Simulation summary

Crystal, Symmetry, Functional, Reflectance at 450 nm [%], Reflectance at 550 nm [%], Reflectance at 633 nm [%], Reflectance at 650 nm [%]
rhombohedral BaSrPtGe, R3m, r2SCAN+rVV10, 31, 45, 55, 56
orthorhombic SrRh₂Al₅, Immm, DFT-r2SCAN, 47, 55, 63, 66
cubic Ra₂SrRuO₆, Fm3̄m, DFT-r2SCAN, 25, 23, 21, 21
tetragonal LaCuAl₂Si, I4mm, DFT-r2SCAN, 56, 54, 52, 54
Ti4N, Cmmm, DFT-r2SCAN, 53, 52, 53, 53
orthorhombic CaPt₂Al, Pmmn, DFT-r2SCAN, 50, 57, 63, 64
Fe2AlGe, P4/mmm, DFT-r2SCAN, 43, 45, 51, 52
tetragonal CuAl₃, P4₂/n, DFT-r2SCAN, 82, 80, 79, 79
rhombohedral AuSn₂Sb, R3m, r2SCAN+rVV10, 73, 73, 76, 76
Ni2PTe2, P63/mmc, r2SCAN+rVV10, 51, 54, 58, 57
orthorhombic TaNiRuPd, Pmmm, DFT-r2SCAN, 63, 64, 64, 64
monoclinic Y₆BiP₂S₃, C2/m, DFT-r2SCAN, 28, 22, 18, 17
tetragonal Y₂IrAg, P4/mmm, DFT-r2SCAN, 33, 41, 48, 51
orthorhombic Sc₂TiNi₃, Immm, DFT-r2SCAN, 46, 47, 52, 52
tetragonal Rh₄Zn₂InSn, P4/mmm, DFT-r2SCAN, 47, 54, 52, 52
cubic Ti₃PdN, Pm3̄m, DFT-r2SCAN, 46, 56, 54, 57
Cu2HgGeTe2Se2, C2, r2SCAN+rVV10, 31, 32, 32, 33
tetragonal TaFe₂Ir, P4/mmm, DFT-r2SCAN, 55, 57, 58, 59
cubic SrRu₄Bi₁₂, Im3̄, r2SCAN+rVV10, 56, 60, 59, 59
tetragonal BaAgSb₂, P4/nmm, r2SCAN+rVV10, 29, 24, 53, 58
hexagonal MgAgIn, P6̄m2, DFT-r2SCAN, 81, 77, 77, 76
orthorhombic SrMg₄Pt, Pmma, DFT-r2SCAN, 66, 69, 67, 69
MgZrIr2, Fm-3m, DFT-r2SCAN, 46, 36, 62, 65
SrAgAl2Si, Imm2, DFT-r2SCAN, 55, 47, 47, 47
monoclinic Pt₃Ga₂Ge, P2₁/m, DFT-r2SCAN, 51, 53, 57, 57
tetragonal TiNbMn₂, P4/mmm, DFT-r2SCAN, 59, 58, 55, 55
YbNiGe, Pnma, DFT-r2SCAN, 43, 49, 49, 48
orthorhombic CaPt₅As₂, Immm, DFT-r2SCAN, 45, 51, 52, 52
Mg2Pd5InSi2, P4/mbm, DFT-r2SCAN, 49, 54, 51, 53
orthorhombic In₂TeCl, Pmmn, r2SCAN+rVV10, 36, 39, 38, 37
MgNi2Ga3, Cmcm, DFT-r2SCAN, 48, 51, 56, 58
tetragonal MgPd₂PtB, P4/mmm, DFT-r2SCAN, 54, 65, 62, 61